Computed values

At the r2SCAN level, Ca2Ni3PtSn4 (P-4m2) shows an unscreened plasma frequency of 4.74 eV, a Fermi-surface rms average of v_F of 5.99 ×10⁵ m/s, a product of resistivity and mean free path of 13.4 ×10⁻¹⁶ Ω m², a lowest Drude plasma frequency of 3.56 eV, a largest intraband plasma frequency of 5.23 eV and a figure of merit ρλ along the optimal transport axis of 10.6 ×10⁻¹⁶ Ω m².
At the r2SCAN level, In1 Ni6 Zr1 (P4/mmm) shows a magnetization of 0.052 T and a spin polarization P at the Fermi energy of -72 %.
At the r2SCAN+rVV10 level, Ba2ZrOSe3 (Immm) shows a hole effective mass along [100] of 0.31 m_e, a hole eff. mass (b direction) of 0.99 m_e and a c-axis hole effective mass of 1.4 m_e.
At the r2SCAN+U level, Cd2 Ce1 Mn1 O6 (P2_1/c) shows a maximum spin moment within an atomic sphere of 2.65 μ_B, an average spin splitting in the highest 1 eV of occupied states of 0.025 eV, a mean spin splitting ⟨ΔE_s⟩ of the empty bands (lowest 1 eV) of 0.010 eV and an energy of the most stable non-altermagnetic spin configuration with respect to the most stable altermagnetic one of 0.3 meV per magnetic atom.
At the r2SCAN level, Hf8 Mn1 Pd3 (P4/mmm) shows an average Bader volume per Hf atom of 17.8 Å^3, an average Bader volume per Mn atom of 20.2 Å^3 and an average Bader volume per Pd atom of 22.2 Å^3.
According to r2SCAN, Co1 Ho1 Sn1 (Pnma) has an average cobalt spin moment with its induced spin polarisation included of 1.31 μ_B.
According to r2SCAN, Cu1 Ni3 (P-6m2) has a zz component of the Cu electric-field-gradient tensor in its principal axis system of -0.66 ×10²¹ V/m², an asymmetry parameter of the electric field gradient at Cu of 0.00, a Cu NQCC (absolute value) of 3.52 MHz and a maximum copper nuclear quadrupole resonance (NQR) frequency of 1.76 MHz.
At the r2SCAN+rVV10 level, Ag1 Fr1 Se3 U1 (Cmcm) shows an effective valence band density of states (300 K) of 1.6e+20 cm⁻³, an energy separation to the next valence band of the same spin of 0.00 eV and an energy distance to the opposite-spin VBM of 0.65 eV.
According to r2SCAN, Al2 Mg1 Sr1 Zn1 (Imm2) has a shear modulus G of 37.5 GPa, a Young's modulus of elasticity of 90.3 GPa, a Poisson's ratio ν of 0.20, a D_calc of 3.38 g cm⁻³, a B of 50.9 GPa and a universal anisotropy index (5G_V/G_R + K_V/K_R − 6) of 0.12.
According to HSE06, C6H4Au2Cl6N2S2 (C2/c) has a calculated smallest direct gap of 2.46 eV, a calculated E_g^SOC of 2.50 eV and a calculated smallest same-k valence-to-conduction gap with SOC of 2.52 eV.
At the r2SCAN level, Hf1 Ir3 Sc2 (Cmmm) shows an imaginary part of the dielectric constant due to interband transitions at 0.5 eV of 33, an imaginary part of the dielectric constant due to interband transitions at 0.75 eV of 32, an imaginary part of the dielectric constant due to interband transitions at 1 eV of 26, an imaginary part of the dielectric constant due to interband transitions at 1.25 eV of 28, an imaginary part of the dielectric constant due to interband transitions at 1.5 eV of 29 and an imaginary part of the dielectric constant due to interband transitions at 2 eV of 14.
According to r2SCAN, Mg1 O6 Te1 Zr1 (P-31c) has a conduction-band effective mass of 0.77 m_e.
At the HSE06 level, Sr2Ir(OH)8 (P21/c) shows a calculated E_gap of 2.1 eV.
According to r2SCAN, F6 K1 Pu1 Rb2 (C2/m) has a formation energy of -3.4 eV atom⁻¹.
At the r2SCAN shifted to the HSE06 gap level, Ce1 Na8 O6 (R-3) shows an energy at which direct absorption first reaches 1 per micrometre of 4.62 eV, a calculated E_onset − E_g of 0.28 eV, an energy at which direct absorption first reaches 10 per micrometre of 4.69 eV, a direct absorption coefficient at 589 nm of 0.00 per μm and an ideal solar cell efficiency for a 0.5 μm thick absorber with direct absorption only of 0.0 %.
At the r2SCAN level, Ni2AlP (P21/c) shows an average net Bader charge per Ni atom of -0.69 e, an average net Bader charge per Al atom of 1.80 e and an average net Bader charge per P atom of -0.42 e.
According to r2SCAN, Ga1 Ge2 Ni7 (I4/mmm) has a R at λ = 450 nm of 49 %, a R at λ = 550 nm of 58 %, a R at λ = 633 nm of 63 % and a R at λ = 650 nm of 64 %.
According to r2SCAN+U, Ca2 Fe1 O6 Pd1 (C2/m) has a maximum spin moment within an atomic sphere of 3.60 μ_B.
According to r2SCAN, Sr2Au3Al4Sn (P-4m2) has a V/N of 22 Å3/atom.
At the r2SCAN+U level, O7 W1 Y3 (Cmcm) shows a distance to the convex hull of 15 meV per atom and a D_calc of 6.50 g cm⁻³.
According to r2SCAN, Ce2 Ga1 Li1 S5 (Cmc2_1) has a calculated smallest direct gap of 0.42 eV.
According to r2SCAN, Li2BaZn2Si2 (R-3m) has a Ba 5p electron count per atom (filled states) of 6.0, a barycentre of the filled part of the Ba 5p band referenced to the Fermi energy of -13.68 eV, a Zn 3d electron count per atom (filled states) of 10, a barycentre of the filled part of the Zn 3d band referenced to the Fermi energy of -7.42 eV, a Si 3p electron count per atom (filled states) of 4.2 and a barycentre of the filled part of the Si 3p band referenced to the Fermi energy of -2.04 eV.
According to r2SCAN, Ta2MoIr (Fm-3m) has a formation energy of -0.4 eV atom⁻¹.
According to r2SCAN+rVV10, Rb2Ag2HfTe4 (C222) has a bulk modulus K of 23 GPa.